Calculated properties

compound	space group	case	functional	remark	result
WVTaSi6	I4mm	-	PBEsol	-	lattice parameter a 3.191 Å; unit-cell parameter c 23.76 Å; crystallographic density Dx 8.020 g/cm^3; mean nearest-neighbour (NN) spacing 2.565 Å; minimum distance between any two atoms 2.484 Å
CoMnBa2O6	P-3m1	-	r2SCAN	doubtful: the cell and its end members may not have kept one structure	ΔH_mix relative to BaCoO3 (P63/mmc) and BaMnO3 (P63/mmc) 20.17 meV/atom
Pb2Si4C5Ge	Pm	-	PET-MAD-S 1.6 (machine-learned potential)	-	volume per atom 14.4 Å^3/atom
C40 VSi2(0001) surface	-	6.3 Å thick film	PBEsol	-	N(E) within ~0.2 eV of EF 0.811 states/eV per atom; spin polarization near the Fermi level -6.38 %; largest local magnetic moment (spin contribution) 0.807 μ_B